We ran GGA-PBEsol on monoclinic ordered Cd0.5Hg0.5Se [Cm, #8] (+1.5% biaxial strain parallel to (001), zero out-of-plane strain) and found that its strain energy per atom is 4.294 meV per atom and its direction-averaged in-plane stress σip (positive for tension) is 1.561 GPa.

We ran DFT-LDA on NaInSe2 [P-3m1] (-1% biaxial strain in the (0001) plane) and found that its strain energy per atom is 1.938 meV per atom and its direction-averaged in-plane stress σip (positive for tension) is -1.221 GPa.

When BaCu4As2 [Cmmm] (+1.2% biaxial strain in the (100) plane) is calculated with HSE06 hybrid DFT (remark: doubtful), the strain energy per atom is 2.397 meV per atom.

We ran GGA-PBEsol on Ca2MgPAs [Cmc21] (+2.4% biaxial strain in the (010) plane, other dimensions held) and found that its strain energy per atom is 9.939 meV per atom and its direction-averaged in-plane stress σip (positive for tension) is 2.636 GPa.

We ran rSCAN on tetragonal BeGeK2Te4 [I-4, #82] (biaxial ε∥ = +2%, (001) plane) and found that its strain energy per atom is 3.667 meV per atom and its direction-averaged in-plane stress σip (positive for tension) is 0.883 GPa.

We ran PET-OMat-S (machine-learned potential) on tetragonal Au4Hf [I4/m, #87] (-0.5% uniaxial deformation along [001]) and found that its strain energy per atom is 0.068 meV per atom and its axial stress under uniaxial loading (tensile positive) is -0.253 GPa.

We ran DFT-LDA on tetragonal Ag2MgSe4Ti [I-4, #82] (+1.5% [110]/[001] shear strain) and found that its strain energy per atom is 0.223 meV per atom and its shearing stress is 0.192 GPa.

We ran r2SCAN meta-GGA on rhombohedral ordered PbS0.8Te0.2 [R-3m, #166] (biaxial ε∥ = +2%, (11-20) plane) and found that its strain energy per atom is 6.663 meV per atom and its direction-averaged in-plane stress σip (positive for tension) is 1.839 GPa.